Calculated properties

| formula | symmetry | case | theory | result |
|---|---|---|---|---|
| AgGaSe2 | P-4m2 | Cd substituting for Ga, 1 in 8 | r2SCAN meta-GGA | lattice constant a 3.989 Å; lattice constant c 6.314 Å; mean distance from the doped site to its 4 nearest neighbours 2.650 Å; change in volume per atom 1.282 % |
| BeZnTe₂(010) surface | Cm | d_slab = 10.3 Å | HSE06 hybrid DFT | calculated band gap 2.50 eV |
| TiPtCu₄ | F4̄3m | - | DFT-LDA | density of states within about 0.4 eV of the Fermi level 0.485 states/eV per atom |
| In₃Ga₂AlAs₆ | C2 | - | r2SCAN meta-GGA | lattice constant a 13.21 Å; lattice constant b 5.869 Å; lattice constant c 8.342 Å; β of the conventional cell 108.8 ° |